Computed values

NaCl-type caesium fluoride by r2SCAN+rVV10 -> m$_{h}$* (harmonic average over directions) 1.839 m0
ordered Ge$_{0.2}$Si$_{0.8}$ (R3m), under biaxial strain of +2% in the (10$\bar{1}$0) plane by GFN1-xTB (tight binding) (remark: doubtful: the gap is so narrow that the bands may be inverted) -> m$_{h}$* (harmonic average over directions) 0.278 m0
Ge3Si3N8 (Pm), +1.2% biaxial strain in the (100) plane by PBE+D3(BJ) -> m$_{h}$* (harmonic average over directions) 1.144 m0
GaAl3As4 (Cm) by GLLB-SC -> m$_{h}$* (harmonic average over directions) 0.289 m0
GaAlB$_{2}$N$_{4}$ (Cm), under biaxial strain of -2% in the (100) plane by PBEsol -> m$_{h}$* (harmonic average over directions) 0.750 m0, elastic strain energy 13.00 meV/atom, average of the two in-plane principal stresses (tension taken as positive) -12.74 GPa
CdAlGaS$_{4}$ (I$\bar{4}$), under biaxial strain of -3% in the (110) plane by mBJ -> m$_{h}$* (harmonic average over directions) 0.663 m0
ordered Sc$_{0.5}$In$_{0.5}$N (P3m1) by r²SCAN (remark: doubtful) -> m$_{h}$* (harmonic average over directions) 0.578 m0
WMo$_{3}$S$_{6}$Se$_{2}$ (Cm), at 6 GPa by r2SCAN+rVV10 -> m$_{h}$* (harmonic average over directions) 0.612 m0
anti-Ruddlesden–Popper Ba$_{4}$As$_{2}$O (I4/mmm) by GLLB-SC -> m$_{h}$* (harmonic average over directions) 0.422 m0
K3Cu3As2 (R-3m), +3% biaxial strain in the (0001) plane by GLLB-SC -> m$_{h}$* (harmonic average over directions) 0.941 m0
Rb$_{3}$TaNb$_{2}$O$_{9}$ (Cm) by LDA -> m$_{h}$* (harmonic average over directions) 1.758 m0
ZnBe$_{2}$N$_{2}$ (P$\bar{3}$m1) by PBEsol -> m$_{h}$* (harmonic average over directions) 0.612 m0